Simulation summary

r²SCAN+rVV10 run on BNb2 (I4/mcm, no. 140) finished: net spin moment = 0.00 μB per atom
optB86b-vdW run on Na2PtS2 (Cmc21, no. 36) finished: net spin moment = 0.00 μB per atom
r²SCAN run on Ba3GeO5 (I4/mcm, no. 140) finished: net spin moment = 0.00 μB per atom
vdW-DF-cx run on HfTa2Te6 (C2/m, no. 12) finished: net spin moment = 0.00 μB per atom
r²SCAN run on C4H4N8 (P21/c) finished: net spin moment = 0.00 μB per atom
HSE06 run on Ge3P4 (P-43m, no. 215) finished: net spin moment = 0.00 μB per atom
revTPSS run on Mo3Ir (Pm-3n) finished: net spin moment = 0.00 μB per atom
r²SCAN+rVV10 run on downeyite (O2Se) finished: net spin moment = 0.00 μB per atom